{"compound": "rhombohedral Co1 O3 Rh1", "space_group": "R3c", "method": "HSE06, on r2SCAN's cells", "HSE06 gap's slope with pressure [meV per GPa]": 8.5, "HSE06 gap's slope with the logarithm of the volume [eV]": -2.22}
{"compound": "triclinic Nb1 O4 Si1", "space_group": "P1", "method": "r2SCAN+rVV10", "net magnetic moment [μB/atom]": 0.0}
{"compound": "trigonal Ru2 Si1 Ti2", "space_group": "P-3m1", "method": "r2SCAN", "formation energy [eV/atom]": -0.8}
{"compound": "orthorhombic Hf2 Ni1 O6 Sr1", "space_group": "Pmn21", "method": "r2SCAN+U", "calculated band gap [eV]": 2.5}